optB88-vdW predicts that MoNbTi2S8 (Pmm2) (+1% uniaxial strain along [100]) has an electronic density of states near the Fermi level (within about 0.4 eV) of 0.507 states/eV per atom.